Simulation summary

## Si5C3 (space group P-43m), In_Si (next to 4 Si), substitution level 1/20
r2SCAN results
remark: doubtful: the moment doesn't fit the electron count, so bands are partly filled on this k-mesh
total spin moment per cell: 0.851 Bohr magnetons
maximum atom-resolved spin moment: 0.146 Bohr magnetons

## InGa2SbAs2 (space group P3m1), Ga_As^{0} (next to 3 Ga and 1 In), supercell size: 24 atoms
LDA results
mean outward displacement of first-shell atoms from the defect site: -0.061 Å
largest atomic shift in the host crystal: 0.094 Å